First-principles data

We ran r²SCAN on the Sn–vacancy complex (SnHf–VO) in monoclinic hafnium(IV) oxide (P21/c) (at the O site with 3 Hf neighbors (average distance 2.08 Å), spin moment 0 μB in the +2 charge state and 1 μB in the +1 charge state, with the +1 charge state in a metastable structure) (remark: one charge is never the lowest (negative U); the host also self-traps holes; such barriers missed their lab check, and real ones can be far lower) and found that its ΔEb for hole capture, q = +1 (classical, from potential energy curves along the configuration coordinate) is 0.26 eV and its ΔEb for h⁺ capture (Marcus), initial charge state +1 is 0.21 eV.